When an In atom (bonded to 5 O; to 6 O without the defect; 2.71 Å from the defect) at an O vacancy with one H 2.8 Å away (charge -1; as H on metal; the missing O was bonded to 3 In; the metals nearest to the vacant site are In at 1.4 Å, Zn at 2.0 Å, Zn at 2.4 Å, In at 2.5 Å and Zn at 3.2 Å) in amorphous oxide of In and Zn in the atomic ratio 2:1 is calculated with r2SCAN (remark: such values missed their lab check, which had only other elements; a learned potential made the glass; the structure isn't a minimum in HSE06; it may ionize in a larger cell; metals trap two of the electrons, and in HSE06 such forms are almost never as stable as charge +1; the sign means little, as η is near 1), the quadrupole coupling C_Q of ¹¹⁵In is -231 MHz and the field-gradient asymmetry η is 0.98.

When an In atom (neighbours O at 2.09, 2.10, 2.11, 2.14, 2.19 and 2.63 Å; nearest metal In at 3.22 Å; 3.15 Å from the defect) at interstitial H (charge +1; as a hydroxyl; nearest metals Ga at 2.5 Å, In at 2.5 Å, In at 2.6 Å, In at 2.6 Å and In at 3.1 Å) in amorphous In-Ga oxide (In:Ga = 3:1) is calculated with r2SCAN (remark: such values missed their lab check, which had only other elements; a learned potential made the glass), the quadrupole coupling C_Q of ¹¹⁵In is 174 MHz and the field-gradient asymmetry η is 0.23.